{"formula": "amorphous-phase InGaZnO4", "case": "H atom (of a hydroxyl; nearest O at 0.983 and 1.71 Å; its O has Ga at 1.92 Å (which has 5 O), Zn at 1.98 Å (5 O)) at interstitial H (charge -1; as a hydroxyl; nearest metals Ga at 2.4 Å, Ga at 2.4 Å, Zn at 2.6 Å, Zn at 3.1 Å and Zn at 3.1 Å)", "xc": "HSE06 on r2SCAN geometries", "remark": "such values missed their lab check, which had only other elements; a learned potential made the glass; metals trap two of the electrons, and in HSE06 such forms are almost never as stable as charge +1; includes a lasting rearrangement of the glass", "quadrupole coupling C_Q of ²H [MHz]": 0.230, "field-gradient asymmetry η": 0.07}